Cu (111), bare, reaction SiMe2(nOct)(NMe2) → SiMe2(nOct)* + NMe2* (SiMe2(nOct)(NMe2) = (dimethylamino)dimethyl(octyl)silane), 1.48 nm² cell / r2SCAN+rVV10 (remark: not checked against measurements) / ΔE_rxn (separated reactants → adsorbed products): -1.25 eV
amorphous Al₂O₃ with 7.2 OH/nm², reaction [C6H6N]* + MoOCl4 → Cl* + [C6H6N]MoOCl3 at a full inhibitor layer of aniline (bound by aniline + OH* → C6H6N* + H2O; 4.5 per nm²), 1.11 nm² cell / optB88-vdW//r2SCAN+rVV10 (remark: not checked against measurements; in the adsorbed product the ligand only bridges to the surface; one patch of a glass that a learned potential made; the slab has a lower form) / ΔE_rxn (separated reactants → adsorbed products): 2.38 eV
clean Si(001)-(2×1) apart from the reaction site, reaction GeH3* → GeH2* + H* (decomposition of an adsorbed fragment; the group's H moves to a surface Si atom that is bonded to its site, and its Ge atom bonds to a surface Si atom that is bonded to its site) at neighbouring atoms of two dimers in one row (Si-GeH3 and Si-H), 2.36 nm² cell / rev-vdW-DF2//r2SCAN+rVV10 (remark: not checked against measurements; a state with two lone dangling bonds may have a lower, spin-polarized form; the path was followed in a higher electronic state) / reaction energy (ΔE_rxn): -0.24 eV
MoO₂(CH₃)I + H → MoO₂I + CH₄ reaction with all species adsorbed on Mo(110) / r2SCAN+rVV10//rev-vdW-DF2 (remark: this method puts whole depositions too far uphill; a bond is so stretched that an adsorbate may be little more than its pieces) / energy change of the surface reaction, each species adsorbed on its own: 0.36 eV